Simulation summary

compound	symmetry	case	functional	remark	result	experiment
Hf1 O6 Pb2 Ti1	R3	-	HSE06	-	computed band gap 3.7 eV	-
C2 Ge1 Si1	Pmc2₁	carriers: holes	a model fitted to full electron-phonon transport (PBEsol, on bands fitted to HSE06's, with spin-orbit coupling)	-	best power factor with holes, as a mean over directions, by a model fitted to full matrix elements 28 μW/(cm K²)	-
In1 N3 Y4	P6₃/mmc	-	r2SCAN	-	energy of formation -1.6 eV/atom	-
Bi1 O6 Ta1 Ti1	Pna2₁	-	r2SCANh	-	electronic permittivity 5.77; lowest optical vibration at Γ 31 cm⁻¹; highest vibration at Γ, with the longitudinal shift 880 cm⁻¹	-
MgZr2N3	Cmmm	-	r2SCAN	-	shear modulus 170 GPa; Young's modulus 411 GPa	-
TaO(PO₄) (tantalum oxyphosphate)	P4/n	(0 0 1) surface plane	r2SCAN	-	ionization energy 9.2 eV	-
Bi2 Rh3	R3̄m	(011̄2) surface plane	r2SCAN	-	surface energy 0.9 J/m2	-
Be1 Ni1 Si1	F4̄3m	(2 1 0) surface plane, no spin	r2SCAN	-	surface energy 1.5 J/m2	-
rock-salt cesium hydride	-	-	r2SCAN	-	energy of formation -0.3 eV/atom	formation enthalpy = -12 kcal/mol, or -0.26 eV/atom (298 K)
Nb1 O6 Pb1 Sr2	P2₁/c	-	r2SCAN	-	root-mean-square Fermi velocity 4.07 10⁵ m/s; plasma frequency along a 2.50 eV; plasma frequency along b 2.48 eV; plasma frequency along c 2.43 eV	-
δ-AuSn	P6₃/mmc	(101̄0) surface plane	r2SCAN	-	surface energy 0.6 J/m2	-
Sc3SiTe2	C2/m	-	r2SCAN	-	density 4.84 g/cm³; energy above competing phases 3 meV/atom; cohesive energy 4.75 eV/atom; states at Fermi level 0.43 per eV per atom	-
Cu2 Si1 Te3	Cc	temperature: 300	Boltzmann equation in r2SCAN	-	mean lattice thermal conductivity at 300 K by the Boltzmann equation in r2SCAN 6.38 W/(m K); lattice thermal conductivity in its worst direction at 300 K by the Boltzmann equation in r2SCAN 6.19 W/(m K); ratio of the best direction's lattice thermal conductivity to the worst's at 300 K by the Boltzmann equation in r2SCAN 1.08; mean width of the phonons, as a share of their frequency, at 300 K by the Boltzmann equation in r2SCAN 1.30 %	-
TiV2O4	Fd-3m	-	r2SCAN+U	-	energy of formation -2.7 eV/atom	-
Al12 Cu12 Mg5	I4̄3m	start: r²SCAN	G₀W₀@r2SCAN	-	lifetime of electrons at 2 eV by G0W0 14.0 fs; inelastic mean free path of electrons at 2 eV by G0W0 7.5 nm; lifetime of holes at 2 eV by G0W0 11.9 fs; inelastic mean free path of holes at 2 eV by G0W0 4.3 nm; inelastic mean free path of electrons at 5 eV by G0W0 1.9 nm	-
O9 Pb2 V3	P3̄m1	-	r2SCAN, with independent particles	-	film's extinction coefficient k at 365 nm 2.35; film's refractive index n at 365 nm 2.27	-
KMn2FeO6	C2/m	temperature: 300	HSE06	without scattering by spins	lattice thermal conductivity in its best direction at 300 K by the Boltzmann equation in HSE06 14.06 W/(m K); mean lattice thermal conductivity with one isotope of each element at 300 K by the Boltzmann equation in HSE06 9.89 W/(m K); lattice thermal conductivity along a at 300 K by the Boltzmann equation in HSE06 14.06 W/(m K); lattice thermal conductivity along b at 300 K by the Boltzmann equation in HSE06 13.84 W/(m K); lattice thermal conductivity along c at 300 K by the Boltzmann equation in HSE06 2.45 W/(m K)	-
Bi3 Nb1 O7	P1̄	-	HSE06	-	energy of formation -1.7 eV/atom	-
Cd1 P2 Si7	I4̄m2	-	r2SCAN	-	volume 21 Å³/atom	-
FeTe2	Pa-3	(100) surface	r2SCAN+rVV10	-	surface energy 0.5 J/m2	-
Na2MoO4	Fd-3m	-	r2SCAN	-	bulk modulus 60 GPa	-
Cs2CaP2O6	R-3m	(11-20) surface	r2SCAN+rVV10	-	surface energy 0.8 J/m2	-
Be1 S2	Pa3̄	-	HSE06, of the electrons alone, at long wavelengths	-	birefringence 0.000; refractive index 2.776	-
C3 Ge2 Mg6	C2/m	-	HSE06	-	energy of formation 0.0 eV/atom	-